First-principles data

mBEEF run on Y3Sc3In2N8 (P2/m, monoclinic) finished: atomic volume = 13.0 A^3/atom
EV93 run on ScSbS3 (P21/m, monoclinic), nanosheet, thickness 1 layer finished: computed direct band gap = 1.336 eV
PBEsol run on Au2AgZn4 (10-11) (R-3m, rhombohedral), 3.7-Å-thick slab finished: average DOS within approximately ±0.2 eV of the Fermi level = 0.284 states/eV per atom
WC run on Al4P2BiAs (I-4, tetragonal) finished: CBM effective mass = 0.25 m₀
rVV10 run on AsP3 (Pm, monoclinic), nanosheet, N = 4 layers (remark: doubtful) finished: cleavage energy = 0.45 J m-2
r²SCAN+rVV10 run on ScBi2SbTe6 (Pm, monoclinic), nanosheet, thickness 1 layer (remark: doubtful) finished: valence band maximum below the vacuum level = 5.51 eV
LDA+U run on Rb2VMnF6 (Fm-3m) finished: maximum site-projected spin moment = 4.535 Bohr magnetons
r2SCAN run on InAl4P5 (I-4m2, tetragonal), neutral P vacancy (site 2 of 3), 50-atom supercell finished: average displacement of first-nearest-neighbor atoms away from the defect site = -0.190 angstrom, maximum host-atom displacement Δr_max = 0.268 angstrom
PBEsol run on HfZrN2 (P-6m2, hexagonal) finished: second-order elastic constant C33 = 557.8 GPa, second-order elastic constant C44 = 127.7 GPa, Poisson's ratio (Voigt–Reuss–Hill average) = 0.249
PBEsol run on NpAsSe (P4/nmm, tetragonal), neutral Se vacancy, pure-element reservoirs, 24-atom supercell finished: defect formation energy = 3.70 eV
PBEsol run on Ti5V3O16 (P1, triclinic) finished: atomic volume = 10.4 A^3/atom
PBEsol run on Rb3KThSe4 (P1, triclinic) finished: ΔHf = -1.34 eV atom⁻¹
optB88-vdW run on Pd5SnP (P4/mmm, tetragonal), Ge on the Sn site, 1 of 4 replaced (remark: doubtful: it includes the strain energy of another functional's geometry) finished: ΔE_sub = 0.27 eV
r2SCAN run on Cr3Rh4 (I4/mmm), (100) surface, 6.6 Å film (remark: doubtful) finished: DOS spin polarization near EF = 6.79 %, maximum site-projected spin moment = 3.101 Bohr magnetons
PBEsol+DMFT run on CrAuSe4 (P2/m, monoclinic), Ta on the Cr site, 1 of 4 replaced finished: largest local d moment surviving at long times in the paramagnet = 3.236 Bohr magnetons, largest equal-time local magnetic moment of any d shell = 3.455 Bohr magnetons
HSE06 run on W5Mo5Ge6 (P1), neutral W-on-Mo antisite (6-fold site), 32-atom cell finished: average DOS within approximately ±0.4 eV of the Fermi level = 0.483 states/eV per atom
LDA run on ScAgSe2 (10-10) (P-3m1, trigonal), 6.7-Å-thick slab (remark: doubtful: it includes the strain energy of another functional's geometry) finished: surface energy = 0.70 J m-2
GAM run on VMo2 (001) (Cmcm, orthorhombic), 13.0-Å-thick slab finished: work function φ = 4.38 eV
rev-vdW-DF2 run on Cu2GeS3 (Cm, monoclinic), Pd on the Ge site, 1 of 5 replaced finished: average DOS within approximately ±0.4 eV of the Fermi level = 0.304 states/eV per atom
PBEsol run on Sr2CuOsO6 (100) (I4/m, tetragonal), 5.3-Å-thick slab finished: valence band maximum below the vacuum level = 4.31 eV
PBEsol run on HfZrCoAs (001) (P21/m, monoclinic), 14.0-Å-thick slab finished: average DOS within approximately ±0.2 eV of the Fermi level = 0.948 states/eV per atom
HSE06 run on Sc2HfNiCu2Al3 (Cm, monoclinic), neutral Ni antisite on the Cu site, pure-element reservoirs, 27-atom supercell (remark: doubtful: it includes the strain energy of another functional's geometry) finished: defect formation energy = -0.72 eV
HSE06 run on SrLaZn2Si2 (P-3m1), (11-20) surface, 6.3 Å film finished: average DOS within approximately ±0.2 eV of the Fermi level = 0.307 states/eV per atom
PBEsol run on YbFeGe (C2/m), (010) surface, 6.1 Å film finished: average distance from each atom to its closest neighbor = 2.474 angstrom, film thickness measured between the outermost atomic centers = 4.138 angstrom, shortest interatomic distance d_min = 2.198 angstrom